Simulation summary

Sc2(CN2)3 (scandium carbodiimide) (R-3c) by DFT-r2SCAN -> avg. Bader vol. (Sc) 9.0 Å³, avg. Bader vol. (C) 6.5 Å³, avg. Bader vol. (N) 18.0 Å³
strontium indium nitride Sr10In2N3 (C2/m) by r2SCAN+rVV10 -> avg. Bader vol. (Sr) 24.8 Å³, avg. Bader vol. (In) 71.4 Å³, avg. Bader vol. (N) 23.0 Å³